1. monoclinic Na6GeWO8 (#3): PBEsol average distance from the Ge site to its 6 nearest neighbors 2.043 Å
2. monoclinic HfGeSi2O8 (#3): r2SCAN average distance from the Ge site to its 6 nearest neighbors 1.906 Å